Computed values

1. Zn₃MoN₄ (space group I4̄2m): r2SCAN calculated band gap 1.93 eV
2. Al₂PN (space group P4/mmm): HSE06 (remark: doubtful: the cell and its end members may not have kept one structure) energy of mixing from AlN and AlP in the Fm-3m structure 663.9 meV/atom
3. GeSbO2I (space group I4mm): GW (G₀W₀@PBEsol) calculated band gap 1.90 eV
4. TiAgZnAl (space group F4̄3m): HSE06 formation energy -0.03 eV per atom